compound; space group; functional; atomic volume [Å^3/atom]
triclinic Hg3Rb2S8Sn2; P-1; optB88-vdW; 29.3
tetragonal Al2Co2IrPtTi2; P-4m2; r²SCAN; 13.7